First-principles data

Compound & Space group & System & Functional & Remark & Result & experiment \\
\hline
CuPt$_6$Co$_5$ & - & (010) surface slab, thickness ≈ 11 Å, indexed as {110} in the underlying tetragonal cell, Fe substituted for the outermost Co & GGA-PBEsol & - & work function 5.20 eV & - \\
U$_2$AsN$_2$(11$\bar{2}$0) & P$\bar{3}$m1, No. 164 & 5.7-Å-thick slab & LDA & - & magnetic moment 0.48 Bohr magnetons per atom & - \\
Ca2Pd6Si & R-3m & (0001) surface, 5.0 Å film & HSE & - & calculated VBM–CBM gap 0.00 eV & - \\
AlGa$_3$In$_2$Sb$_6$ & Pm, No. 6 & neutral Al$_{Ga}$ (site 3 of 3), 24-site supercell, all Δμ = 0 relative to the elemental phases & MACE-MPA-0 (machine-learned potential) & - & ΔE$_f$ -0.03 eV & - \\
Ba2N & R-3m & (10-11) surface, 13.4 Å film & LDA & doubtful: it includes the strain energy of another functional's geometry & E$_{surf}$ 0.34 J/m2 & - \\
LiGeBiTe$_3$ & P3m1, No. 156 & - & LDA & - & calculated VBM–CBM gap 0.84 eV & - \\
SrCa4O5 & C2/m & P substituting for O (next to 4 Ca and 2 Sr), 1 in 15 & SCAN+rVV10 & doubtful: it includes the strain energy of another functional's geometry & substitution energy 7.48 eV & - \\
MgNi4O8 & R-3m & Se substituting for O (3-fold site), 1 in 16 & r²SCAN & not the ground state & calculated energy gap between occupied and unoccupied states 0.172 eV & - \\
ZrCo4P2 & P42/mnm & neutral Zr vacancy, 28-atom cell & BEEF-vdW & - & density of states within about 0.4 eV of the Fermi energy 1.079 states/eV per atom; spin polarisation of the electronic states near the Fermi level -1.78 %; total magnetization of the cell 0.943 μB; highest spin magnetic moment among all atomic sites 0.072 μB & - \\
Al$_2$ZnSc$_2$(100) & P4/mbm, No. 127 & 9.8-Å-thick slab & HSE & - & density of states within about 0.2 eV of the Fermi energy 0.637 states/eV per atom & - \\
Al$_3$ZnTi$_2$(100) & Cmmm, No. 65 & 3.8-Å-thick slab & LDA & doubtful: it includes the strain energy of another functional's geometry & E$_{surf}$ 2.23 J/m2 & - \\
VFr$_2$OF$_5$ & I4mm, No. 107 & - & HSE & - & calculated VBM–CBM gap 4.93 eV & - \\
beta-molybdenum diboride & - & vanadium dopant on a Mo site, site fraction 1/8 & r²SCAN & - & density of states within about 0.4 eV of the Fermi energy 0.303 states/eV per atom & - \\
In$_5$As$_2$Sb$_3$(010) & Imm2, No. 44 & 11.2-Å-thick slab & HISS & - & calculated VBM–CBM gap 1.16 eV & bulk InAs0.4Sb0.6 (alloy, F-43m): optical gap = 0.1 eV (298 K, approximate composition of gap minimum; may be raised by Moss-Burstein shift, optical absorption) \\
Pt7Sn3 & C2/m & (100) surface, 15.2 Å film & r²SCAN & - & mean nearest-neighbor separation 2.711 Å; film thickness (nucleus to nucleus) 13.64 Å; minimum interatomic distance 2.694 Å & - \\
Ni$_{12}$Co$_3$Fe & Amm2, No. 38 & - & r²SCAN & - & E$_{form}$ -0.03 eV per atom & - \\
RuIr2Co2 & - & (0001) film, about 10 Å thick (on the ordered crystal's own axes) & GGA-PBEsol & - & a-axis length 2.637 Å; mean nearest-neighbor separation 2.533 Å; distance between the outermost atomic planes 8.130 Å & - \\
Hf$_2$ZnCaN$_4$ & Cmcm, No. 63 & Sc$_{Ca}$, site fraction 1/4 & SG4 & doubtful: it includes the strain energy of another functional's geometry & substitution energy -0.34 eV & - \\
MgEr2 & I4/mmm & (001) surface, 13.2 Å film & GGA-PBEsol & - & mean nearest-neighbor separation 3.275 Å; film thickness (nucleus to nucleus) 10.71 Å; minimum interatomic distance 3.269 Å & - \\
Mn2FeB2 & P4/mbm & (101) surface, 5.1 Å film & PBEsol+SOC & - & E$_{surf}$ 3.48 J/m2 & - \\
Al$_3$CuMg$_3$Ge$_2$ & P$\bar{6}$2m, No. 189 & - & r²SCAN & - & E$_{form}$ -0.19 eV per atom & - \\
LN-type zinc metastannate & - & Na$_{Sn}$, doped with 12.5% sodium & r²SCAN & - & total magnetization of the cell 3 μB; highest spin magnetic moment among all atomic sites 0.232 μB & - \\
Cu$_3$Pt$_2$ & P4$_2$/m, No. 84 & neutral Va$_{Pt}$, 40-site supercell & HSE & - & density of states within about 0.4 eV of the Fermi energy 0.344 states/eV per atom & - \\
WVS3Te & P3m1 & neutral S vacancy (site 5 of 6), 36-atom cell, from the pure elements & r²SCAN+D3(BJ) & doubtful: it includes the strain energy of another functional's geometry & ΔE$_f$ 1.38 eV & - \\
Pd3Pt3CoAl2 & Cm & - & PET-OMat-S (machine-learned potential) & - & bulk elastic modulus 176 GPa & - \\
Zn$_4$Pd$_4$Ba$_3$ & I$\bar{4}$2m, No. 121 & Au$_{Zn}$, site fraction 1/12 & optPBE-vdW & doubtful: it includes the strain energy of another functional's geometry & substitution energy -0.32 eV & - \\
AgYS$_2$ & Pnma, No. 62 & neutral Va$_{Y}$, 32-site supercell & GGA-PBEsol & - & mean outward relaxation of the nearest neighbours around the defect 0.226 Å; max. displacement of host atoms 2.844 Å & - \\
TiNbCo4Al2 & P-4m2 & neutral Nb vacancy, 32-atom cell, from the pure elements & r²SCAN & doubtful & ΔE$_f$ 1.27 eV & - \\
HfBa$_2$Te$_4$ & P2$_1$/m, No. 11 & - & HISS & - & calculated widest DOS gap near the Fermi level E$_F$ 2.531 eV; calculated energy gap between occupied and unoccupied states 2.531 eV & - \\
HfZrCoAs & P21/m & (100) surface, 9.9 Å film & GGA-PBEsol & - & work function 4.07 eV & - \\
Cs2AgAs & Cmcm & neutral Ag vacancy, 32-atom cell & RS-DDH & doubtful & calculated widest DOS gap near the Fermi level E$_F$ 0.944 eV; calculated energy gap between occupied and unoccupied states 0.944 eV & - \\
ZnCd$_3$S$_2$Se$_2$ & Cmm2, No. 35 & P$_{Se}$, site fraction 1/8 & r²SCAN+D4 & - & substitution energy 2.36 eV & - \\